Computed values

With DFT (PBEsol), we obtain for Ge3O4 (Pbam) a lowest optical phonon at the zone centre (negative if imaginary) of 84.89 cm⁻¹, a mean lattice thermal conductivity at 300 K of 9.432 W/(m K) and a mean lattice thermal conductivity at 300 K with a single isotope of each element of 9.727 W/(m K).